{"compound": "C12H12Br2Cl2CuN2", "space_group": "P-1, no. 2", "method": "r²SCAN+rVV10", "energy separation between the spin-up and spin-down valence band maxima [eV]": 0.58, "onset of opposite-spin states above the bottom of the conduction band [eV]": 1.35}
{"compound": "SrRhTeO6", "space_group": "P-31c", "method": "DFT-r2SCAN", "energy separation between the spin-up and spin-down valence band maxima [eV]": 0.23, "onset of opposite-spin states above the bottom of the conduction band [eV]": 2.08}
{"compound": "ilmenite-type NiMnO3", "method": "r²SCAN+U", "energy separation between the spin-up and spin-down valence band maxima [eV]": 0.08, "onset of opposite-spin states above the bottom of the conduction band [eV]": 0.69}
{"compound": "C4H8O8V", "space_group": "Aea2, no. 41", "method": "r²SCAN+U+rVV10", "energy separation between the spin-up and spin-down valence band maxima [eV]": 1.60, "onset of opposite-spin states above the bottom of the conduction band [eV]": 0.71}
{"compound": "Fr2PuSe3", "space_group": "C2/m", "method": "r²SCAN+rVV10", "energy separation between the spin-up and spin-down valence band maxima [eV]": 0.30, "onset of opposite-spin states above the bottom of the conduction band [eV]": 1.49}
{"compound": "K6AgF12", "space_group": "R-3", "method": "DFT-r2SCAN", "energy separation between the spin-up and spin-down valence band maxima [eV]": 0.98, "onset of opposite-spin states above the bottom of the conduction band [eV]": 1.08}
{"compound": "barium iron vanadium oxide (Ba2FeV2O9)", "space_group": "P2_1/m, no. 11", "method": "r²SCAN+U", "energy separation between the spin-up and spin-down valence band maxima [eV]": 0.20, "onset of opposite-spin states above the bottom of the conduction band [eV]": 1.03}
{"compound": "Li2MoBr6", "space_group": "R-3", "method": "r²SCAN+U+rVV10", "energy separation between the spin-up and spin-down valence band maxima [eV]": 0.24, "onset of opposite-spin states above the bottom of the conduction band [eV]": 1.69}